DFT results

rVV10 gives the (010) surface plane of Cd$_{2}$BaCs$_{2}$O$_{4}$ in C2/m (7.9 Å thick film) a valence band maximum below the vacuum level of 3.7 eV. HSE06 hybrid DFT gives the (10-10) surface plane of Zn$_{3}$S$_{2}$Te in P6$_{3}$mc (6.8 Å thick film) a valence band maximum below the vacuum level of 5.2 eV. HSE06 hybrid DFT gives the (010) surface of CaWO4 in P2/c (5.8 Å film) a valence band maximum below the vacuum level of 8.6 eV. r2SCAN+SOC predicts that the (110) surface plane of HfCu$_{2}$Rb$_{2}$Te$_{4}$ in C2/m (11.9 Å thick film) has a valence band maximum below the vacuum level of 4.2 eV. r2SCAN meta-GGA predicts that the (010) surface plane of double perovskite TaAlCa$_{2}$O$_{6}$ (10.8 Å thick film) has a valence band maximum below the vacuum level of 6.1 eV. GAM predicts that the (010) surface plane of Pb$_{2}$Cs$_{2}$STe$_{2}$ in C2/m (10.5 Å thick film) has a valence band maximum below the vacuum level of 3.4 eV. TASK predicts that the (110) surface plane of BeGeAs$_{2}$ in I-42d (7.6 Å thick film) has a valence band maximum below the vacuum level of 5.3 eV. HSE06+D3 gives a sheet of TiMo2S3Se3 in Cm (2 layers) (remark: doubtful) a valence band maximum below the vacuum level of 6.2 eV. r2SCAN meta-GGA predicts that a sheet of CaMnCl4 in P2/m (2 layers) has a valence band maximum below the vacuum level of 7.0 eV. WC predicts that the (010) surface plane of aluminum orthoniobate in C2/c (10.1 Å thick film) has a valence band maximum below the vacuum level of 7.0 eV. DFT-LDA predicts that the (10-10) surface of Ge2Si in P-3m1 (13.7 Å film, hydrogen-capped) has a valence band maximum below the vacuum level of 4.6 eV. vdW-DF-cx predicts that the (11-20) surface of LiBC in P63/mmc (6.9 Å film) has a valence band maximum below the vacuum level of 4.6 eV. DFT (PBEsol) predicts that the (11-20) surface plane of VZnLa$_{2}$O$_{6}$ in R-3 (5.6 Å thick film) has a valence band maximum below the vacuum level of 3.3 eV. DFT-LDA predicts that a two-dimensional crystal of ZrSSe in Pmn2$_{1}$ (2 monolayers) has a valence band maximum below the vacuum level of 6.1 eV. HSE06 hybrid DFT gives the (010) surface plane of NiCuSbS$_{3}$ in P2$_{1}$2$_{1}$2$_{1}$ (11.1 Å thick film) a valence band maximum below the vacuum level of 5.7 eV. HSE06 hybrid DFT gives the (11-20) surface plane of Zn$_{2}$HgBeS$_{4}$ in R3m (5.6 Å thick film) a valence band maximum below the vacuum level of 6.7 eV. DFT (PBEsol) predicts that the (110) surface plane of Cd$_{2}$OSe in Cmc2$_{1}$ (7.2 Å thick film) (remark: doubtful: the cells may differ in a second way, such as a distortion that only some of them made, so their differences needn't come from the stated change) has a valence band maximum below the vacuum level of 5.8 eV. DFT (PBEsol) predicts that the (11-20) surface of LaLuO3 in P63/mmc (5.7 Å film) has a valence band maximum below the vacuum level of 4.1 eV. r2SCAN meta-GGA gives a film, in (010) orientation, of Al$_{2}$Ga$_{3}$NP$_{4}$ (roughly 8 angstroms thick, using the ordered phase's crystallographic axes) a valence band maximum below the vacuum level of 5.8 eV. Measurements on CuInS2 (I-42d) find an ionisation energy of 5.05 eV. SOGGA gives the (100) surface plane of copper indium disulfide in Pnma (6.4 Å thick film) a valence band maximum below the vacuum level of 5.7 eV. r2SCAN+rVV10 gives a two-dimensional crystal of ordered In$_{0.5}$Ga$_{0.5}$Te (remark: doubtful) a valence band maximum below the vacuum level of 5.7 eV. HSE06+D3 gives a two-dimensional crystal of SnZrS$_{4}$ in P2$_{1}$/m (2 monolayers) a valence band maximum below the vacuum level of 7.2 eV. HSE06 hybrid DFT predicts that a neutral Ge vacancy (site 2 of 2) in a sheet of GeAs2 (48-atom cell) has a valence band maximum below the vacuum level of 5.6 eV. DFT (PBEsol) gives the (11-20) surface of KGeO6I in P312 (10.1 Å film) a valence band maximum below the vacuum level of 6.7 eV.